Computed values

GW (G0W0@PBE) gives 3C-SiC (F4̄3m) a calculated E_g (direct) of 5.610 eV. In the lab, SiC (F-43m) shows a smallest direct gap of 6.0 eV (3C, 298 K).
GGA-PBE predicts that tetragonal Hf₄SnGeSi₂O₁₆ (P4̄m2) (+1.6% uniaxial strain along [001]) has a calculated E_g (direct) of 3.648 eV.
WC gives Ca3PbSe4 (Pmmm) a calculated E_g (direct) of 1.946 eV.
GLLB-SC predicts that HfSi2N4 (Pm) has a calculated E_g (direct) of 4.448 eV.